Task: estimate the Boltzmann equation in r2SCAN+U result for RbTlCr<sub>2</sub>V<sub>6</sub>O<sub>16</sub> [No. 1] (temperature: 300).
Answer: mean fractional phonon linewidth ⟨Γ/ω⟩ at room temperature from r²SCAN+U 3.6 % and proportion of κ<sub>lat</sub> due to intermode phonon tunnelling at room temperature (Boltzmann transport, r²SCAN+U) 26.70 %

Q: What does Boltzmann equation in r2SCAN+U give for Tb<sub>2</sub>CrTaO<sub>7</sub> [No. 91] (temperature: 300)?
A: The mean fractional phonon linewidth ⟨Γ/ω⟩ at room temperature from r²SCAN+U is 6.7 % and the proportion of κ<sub>lat</sub> due to intermode phonon tunnelling at room temperature (Boltzmann transport, r²SCAN+U) is 57.98 %.

Q: What does Boltzmann equation in r2SCAN+U give for Tl<sub>2</sub>V<sub>3</sub>O<sub>7</sub> [No. 159] (temperature: 300)?
A: The mean fractional phonon linewidth ⟨Γ/ω⟩ at room temperature from r²SCAN+U is 4.4 % and the relative coherence contribution to the lattice thermal conductivity at room temperature (r2SCAN+U) is 56 %.

Q: What does Boltzmann equation in r2SCAN+U give for pyrochlore Lu<sub>2</sub>V<sub>2</sub>O<sub>7</sub> [No. 227] (temperature: 300)?
A: The mean fractional phonon linewidth ⟨Γ/ω⟩ at room temperature from r²SCAN+U is 14.2 %.

Q: What does Boltzmann equation in r2SCAN+U give for CaV<sub>2</sub>O<sub>5</sub> [No. 59] (temperature: 300)?
A: The mean fractional phonon linewidth ⟨Γ/ω⟩ at room temperature from r²SCAN+U is 1.6 % and the proportion of κ<sub>lat</sub> due to intermode phonon tunnelling at room temperature (Boltzmann transport, r²SCAN+U) is 4.72 %.

Task: estimate the Boltzmann equation in r2SCAN+U result for copper(II) tantalate [No. 60] (temperature: 300).
Answer: mean fractional phonon linewidth ⟨Γ/ω⟩ at room temperature from r²SCAN+U 1.6 % and proportion of κ<sub>lat</sub> due to intermode phonon tunnelling at room temperature (Boltzmann transport, r²SCAN+U) 9.72 %

Q: What does Boltzmann equation in r2SCAN+U give for TlCoAsO<sub>4</sub> [No. 4] (temperature: 300)?
A: The mean fractional phonon linewidth ⟨Γ/ω⟩ at room temperature from r²SCAN+U is 6.1 % and the relative coherence contribution to the lattice thermal conductivity at room temperature (r2SCAN+U) is 49 %.

Q: What does Boltzmann equation in r2SCAN+U give for SmBiV<sub>2</sub>W<sub>2</sub>O<sub>12</sub> [No. 4] (temperature: 300)?
A: The mean fractional phonon linewidth ⟨Γ/ω⟩ at room temperature from r²SCAN+U is 2.3 % and the proportion of κ<sub>lat</sub> due to intermode phonon tunnelling at room temperature (Boltzmann transport, r²SCAN+U) is 21.68 %.